Simulation summary

| crystal | case | theory | remark | formation energy of the added O (relative to O2 at 0 K, uncorrected) [eV] |
|---|---|---|---|---|
| orthorhombic (Pca2_1) Hf0.5Zr0.5O2(001) ferroelectric capacitor with Ti-terminated TiN(111) electrodes at zero bias | 8 cation planes thick, ordered alloy, rock-salt TiN strained to fit the film, abrupt single-domain model, polarization counted from cubic fluorite, polarized from bottom to top, with one added O atom in the bottom electrode, one per 79 Å², neutral cell | PBEsol with a finer k-mesh on r2SCAN+rVV10 geometries | not checked against measurements; an electrode reconstructed; the defect may be spread over several sites; the film became distorted at an interface | -4.55 |